formula	symmetry	system	method	remark	result
breaking of the Si-N bond by OH⁻(aq) in SiN_x modeled as the cluster SiF3-N(SiH3)2	-	no further explicit waters, etchant at 1 mol/L, associative path	ωB97M-V/C-PCM//B3LYP-D4	this method missed its lab check; no saddle was found, so a constrained structure stands in for it; with so few waters the separated reactants lie too high, so the etchant seems too reactive	Gibbs energy of activation Δ‡G for TS1 measured from the isolated reactants (formation of the Si-O bond, 25 °C) 23.4 kJ mol⁻¹
P on Se's site in free-standing monolayer WSe2 (2H) under 4% biaxial tension	-	-	dielectric-dependent range-separated hybrid r2SCAN	a charge is only barely stable; such values missed their lab check	donor level (+/0) above E_v 0.06 eV; donor level (+/0) below E_c 1.90 eV; ε(+1/0) − E_vac -5.79 eV
amorphous HfO2 with 6.7 OH per nm²	-	one impact of a neutral 25 eV Ar atom, incident along the normal, on a line that passes 1.81 Å from H 0.8 Å below the top and 1.95 Å from O 1.2 Å below the top, slab at 0 K, at the moment of the greatest force on the projectile	r²SCAN	not checked against measurements; one trajectory, not a mean; a learned potential made the glass	PE vs. resting slab + distant projectile 13.31 eV
low-density amorphous structure of InGaZnO4 at 4.75 grams per cubic centimetre	-	In atom (neighbours O at 2.13, 2.15, 2.15, 2.24, 2.29 and 2.50 Å; nearest metal Ga at 3.09 Å; 2.07 Å from the defect) at an O vacancy (charge +1; the missing O was bonded to 1 In, 1 Ga and 2 Zn; nearest metals Ga at 2.0 Å, In at 2.1 Å, Zn at 2.7 Å, Zn at 2.8 Å and In at 3.3 Å)	r²SCAN	not checked against measurements; a learned potential made the glass; this method's Ga and In couplings were 30 to 70% too small in two measured radicals; the isotropic part lacks core polarization; this form is never the stable one in HSE06	a_iso(¹¹⁵In) 132 MHz; principal hyperfine parameter A_ii of ¹¹⁵In (smallest in magnitude) 131 MHz; A_mid(¹¹⁵In) (hyperfine principal value of intermediate magnitude) 132 MHz; ¹¹⁵In hyperfine interaction along the principal axis of strongest coupling 135 MHz
interstitial C near the interface of SiO2 on 4H-SiC(11-20)	-	0.7 Å into the amorphous SiO2 from interface 2, bonded to 1 C + 1 O at charge +2, bonded to 1 O + 2 Si at charge -2	HSE06	one site in one model	total spin magnetic moment (q = -1) 1 μB; shortest bond distance from the C atom, to a neighbouring O, charge state -1 1.339 Å; Q(C) from IAO analysis, charge state -1 -0.14 e; largest atomic Hirshfeld spin population, on C, charge state -1 0.47 μB
Mg-doped t-Hf0.5Zr0.5O2 (P42/nmc) with 3.12% cation substitution, 1.56% charge-compensating and 1.56% uncompensated O vacancies per O site	-	stress-free, one quasi-random Zr16Hf15MgO62 cell	LDA	not checked against measurements	smallest pseudocubic lattice constant 5.013 Å; second-longest pseudocubic lattice parameter 5.016 Å; longest pseudocubic lattice parameter 5.089 Å
clean Rh(111)	-	ordered monolayer of the amine C18H39N (R-NH2 → RNH2*, R = octadecyl), 5.36 molecules per nm², 1 per cell	rev-vdW-DF2	-	count of tail torsion angles in the gauche state 0 per cell; avg. no. of bonds to substrate 1 per molecule; bond distance between the adsorbate N and the surface Rh 2.16 Å
V2N	P-31m	interstitial Cr	r²SCAN	not checked against measurements	heat of solution of Cr from bulk chromium 4.80 eV
wet-etch step in which aqueous OH⁻ breaks the Si-O bond of the SiO2 cluster model Si(OSiH3)2F-OSiH3	-	3 further explicit waters, etchant at 1 mol/L, associative path	ωB97M-V/SMD//B3LYP-D4	this method missed its lab check; no saddle was found, so a constrained structure stands in for it	TS1 electronic energy relative to the free reactants (Si-O bond forms) -40.9 kJ mol⁻¹
H2O(ads) → OH(ads) + H(ads) on Mo(110) at an I precoverage of 6.2 nm⁻²	-	1.12 nm² cell	r2SCAN+rVV10//rev-vdW-DF2	the same calculation in rev-vdW-DF2 missed its lab check on clean surfaces' barriers	activation energy from the adsorbed reactant 0.65 eV; reverse E_a relative to isolated adsorbed products 1.89 eV; ΔE_TS relative to the clean surface (gas-phase reference for both) 0.47 eV
t-HfO2 (P42/nmc) with 3.12% N on the anion sites and 1.56% compensating O vacancies (per O site)	-	clamped to the polar phase's (001) plane at 0% biaxial strain, in its own lowest orientation, Hf32O61N2 cell	r2SCAN+rVV10	not checked against measurements; the tetragonal cell is distorted, and is tetragonal only on average	smallest pseudocubic lattice constant 5.020 Å; second-longest pseudocubic lattice parameter 5.078 Å; longest pseudocubic lattice parameter 5.227 Å
Ru(0001), with a quarter layer of O in hcp hollows (2×2)	-	band of the rock of CH3 bonded to N (mixed with the antisymmetric N-C stretch of CH3 bonded to N; the 3rd highest in wavenumber of 3 such; 2 modes per cell) at the reacting site after the step SiMe3(NMe2) → SiMe3* + NMe2*, 1.0 nm² cell	rev-vdW-DF2	not checked against measurements; the product may have lower forms	out-of-plane IR intensity per cell 0.2 km/mol
zinc blende ZnO with Y on 8.33% of the cation sites and compensating vacancies on 4.17% of the cation sites	-	stress-free, one quasi-random Zn42Y4O48 cell	HSE06 on r2SCAN+rVV10 geometries	this method missed its lab check	computed E_g (counting any defect levels) 2.8 eV
polar Pca2₁ HfO2 with cation-site fractions of 6.25% La and 6.25% P	-	stress-free, one quasi-random Hf28La2P2O64 cell	r²SCAN	not checked against measurements; the polar phase is strongly distorted	a lattice parameter 5.308 Å; lattice parameter b 5.092 Å; c-axis length 5.134 Å
diamond cubic Si	Fd-3m	Au on Si's site next to Se on Si's site, net spin 2 μB at charge +1 and 1 μB at charge 0	HSE06	the spin is unsure; such barriers missed their lab check, and real ones can be far lower	Marcus-theory energy barrier to electron capture, initial charge +1 0.34 eV; ΔE_b for h⁺ capture (Marcus), initial charge state 0 0.18 eV
the gas-phase protolysis InF3 + CH3C(O)OH → In(CH3C(O)O)F2 + HF	-	-	transition-state theory with Eckart tunneling on CCSD(T)//ωB97X-D3(BJ)	the same calculation in ωB97M-V missed its lab check on rates; in ωB97M-V at 300 °C it's limited by collisions, so only an upper bound; overstated, as the saddle lies below the reactants; its basis overbinds saddles with such heavy atoms, so the barrier is probably too low	common logarithm of the high-pressure limiting rate coefficient in cm³ molecule⁻¹ s⁻¹ at 100 °C -9.5; common logarithm of the high-pressure limiting rate coefficient in cm³ molecule⁻¹ s⁻¹ at 200 °C -9.4; common logarithm of the high-pressure limiting rate coefficient in cm³ molecule⁻¹ s⁻¹ at 300 °C -9.4; common logarithm of the high-pressure limiting rate coefficient in cm³ molecule⁻¹ s⁻¹ at 400 °C -9.4
Si(CH3)(OH)2–OSiH3 + HF (aqueous Si–O cleavage, low-k organosilicate cluster model)	-	1 further explicit water, etchant at 1 mol/L, associative path	ωB97M-V/C-PCM//B3LYP-D4	this method missed its lab check; the change with temperature is unreliable	log10 of the Eyring rate constant per bond (s⁻¹) at 80 °C and 1 M etchant -2.2
ordered AlSb0.125As0.875	F-43m	I_Sb defect, an ordered alloy	HSE06	-	distance between I and its nearest neighbor Al in the +2 charge state 2.81 Å; off-center distance of the I dopant, charge state +2 0.02 Å; distance between I and its nearest neighbor Al in the 0 charge state 2.76 Å; off-center distance of the I dopant, charge state 0 0.05 Å
pyridine adsorbed on bare anatase TiO2(001)	-	coverage 0.78 per nm², intact	r2SCAN+rVV10	the real surface's reconstruction is left out; the surface is metastable, as it has a lower form; a bond of the surface opens	E_slab+ads − E_slab − E_ads,free -1.55 eV
gallium mononitride	P6_3mc	As on N's site at the threading edge (a-type) dislocation, Burgers vector 1/3⟨11-20⟩, line along [0001], glide plane (1-100), core structure: 8 ring, one defect per 10.4 Å of line	r²SCAN	-	distance between arsenic and its closest atom in the bulk, charge 0 2.26 Å; Löwdin charge of As in the bulk, charge state 0 -0.21 e; bulk defect relaxation volume (q = 0) 17.1 Å³
C	Fd-3m	O on C's site next to a vacancy of C, in its lowest form at each charge	DD-r2SCAN	the spin is unsure	min eig(P_ij), elastic dipole tensor, q = -1, E_F − E_VBM = 0 (positive for expansion) -5.8 eV; elastic dipole tensor, middle principal component, q = -1, E_F at VBM, positive if the defect expands the lattice 5.6 eV; highest elastic dipole principal value for the defect with charge -1, Fermi level at the top of the valence band (expansion positive) 20.0 eV
4H-SiC	P63mc	S on C's site next to Sc on Si's site, 4H polytype, charge +1, on the C site with 4 Si at 1.89 Å and the Si site with 4 C at 1.88 to 1.89 Å, atom: S with 3 Si at 2.17 Å and 1 Sc at 2.46 Å, part of the defect	PBEsol ΔSCF on r2SCAN geometries	such values missed their lab check, which had only other elements	S 2p core-level shift with respect to S_C in the +2 charge state -0.80 eV
amorphous Al2O3 on amorphous SiO2	-	Al atom (bonded to 5 O at 1.77 to 2.09 Å; 4.6 Å from the defect's centre; 1.8 Å into the amorphous Al2O3 from the interface) at interstitial H (charge +1; 0.1 Å into the amorphous Al2O3 from the interface) in a stack	PBEsol ΔSCF on HSE06 geometries	atoms' shifts narrowly missed their lab check; one small model of the interface; includes a wider rearrangement of the stack; the frozen core made Al's shifts 12% off in test molecules	defect-induced shift in the Al 2p binding energy of the same atom 0.54 eV; initial-state contribution to the Al 2p core-level shift relative to the same atom without the defect 0.61 eV; final-state (screening) contribution to the Al 2p binding energy shift relative to the same atom in the defect-free structure -0.07 eV
hexagonal germanium(IV) oxide	-	Ti_Ge defect, charge +1, spin 1/2, about C1 symmetry, nucleus: Ge with 4 O at 1.73 to 1.76 Å, 4.22 Å from the atom with the most spin	DD-PBE0 on HSE06 geometries	a lower, rearranged state exists; the isotropic part lacks core polarization	⁷³Ge Fermi contact hyperfine interaction 1.26 MHz; b(⁷³Ge) (hyperfine tensor with A∥ = a + 2b) -0.03 MHz
NiSi(010) (clean surface, Pnma indexing, b = shortest axis)	-	intact adsorbed tBuOH, coverage 0.89 per nm²	r2SCAN on r2SCAN+rVV10 geometries	the thin slab distorts; the surface is metastable, as it has a lower form	post-adsorption work function φ 3.64 eV
pristine Ge(100) in the p(2×2) asymmetric-dimer structure	-	band of the rock of CH3 bonded to N (mixed with the antisymmetric N-C stretch of CH3 bonded to N; the 3rd highest in wavenumber of 3 such; 7 modes per cell) at the reacting site after the step Hf(NMe2)4 → Hf(NMe2)3* + NMe2*, 1.3 nm² cell	r2SCAN+rVV10	the product may have lower forms	ν̃_harm of the band's lowest-wavenumber component 1064 1/cm; harmonic wave number of the uppermost mode in the band 1102 1/cm
wurtzite ZnO	P63mc	Te on O's site, in its lowest form at each charge	HSE06	not checked against measurements	relaxation volume ΔV_rel of the 0 charge state 21.6 Å³; slope of the defect formation energy versus biaxial strain in the (001) plane (tensile positive) for charge state 0 -205 meV/%; ∂E_form/∂ε for [100] uniaxial loading with free lateral relaxation, tensile strain positive, charge 0 -58 meV/%
cleavage of SiH2(SiH3)-H at the Si-H bond by F⁻ in the presence of NH4⁺ in aqueous solution, as a model of silicon	-	3 further explicit waters, etchant at 1 mol/L, its parts already together, associative path	r2SCAN-D4/SMD//B3LYP-D4	this method missed its lab check	effective activation Gibbs energy at 25 °C (maximum rise above the lowest preceding minimum, reactants included) 79.4 kJ mol⁻¹; decadic logarithm of the Eyring–Polanyi rate per bond in s⁻¹ at 25 °C with the pre-formed etchant complex at 1 mol dm⁻³ -1.1
non-crystalline In-Ga oxide of metal composition In:Ga = 1:2	-	O atom (bonded to 1 In and 2 Ga at 1.82 to 2.03 Å), defect-free, quenched sample 8	LAK on r2SCAN geometries	such values missed their lab check; a learned potential made the glass	nuclear quadrupole coupling constant C_Q of ¹⁷O 4.97 MHz
N_O defect near the Al2O3-on-Al0.25Ga0.75N(0001) interface	-	1.0 Å into the amorphous Al2O3 from interface 1, the Ga face, (0001), of Al0.25Ga0.75N against Al2O3, at a site bonded to 2 Al + 1 Ga	HSE06	one site in one model; the glass itself may hold the carrier; a nearby site is lower; a lower state of another sort isn't counted; includes a wider rearrangement of the stack; not converged with the cell's size; this method missed its lab check; includes rebonding	vertical transition level relative to the valence band maximum of Al0.25Ga0.75N, q = +4 → +3 2.66 eV; reorganization energy in the final charge state, q = +4 → +3 2.20 eV; total mass-weighted displacement, +4/+3 6.6 amu^½ Å
interstitial hydrogen near the interface between amorphous HfO2 and monolayer WS2	-	0.4 Å into the monolayer WS2 from interface 2, bonded to 1 O at charge +1, bonded to 1 Hf at charge -1	HSE06+D3(BJ)	one site in one model; this method missed its lab check	isotropic 183W hyperfine splitting constant of the atom bearing the most spin density, in the 0 charge state 36.9 MHz
amorphous Ga-Zn oxide (Ga:Zn = 2:1)	-	O atom (bonded to 2 Ga and 1 Zn; 2.57 Å from the defect) at an O vacancy (charge 0; the missing O was bonded to 2 Ga and 2 Zn; nearest metals Zn at 2.1 Å, Ga at 2.2 Å, Ga at 2.2 Å, Zn at 2.3 Å and Ga at 3.5 Å)	LAK on r2SCAN geometries	such values missed their lab check; a learned potential made the glass	nuclear quadrupole coupling constant C_Q of ¹⁷O 5.02 MHz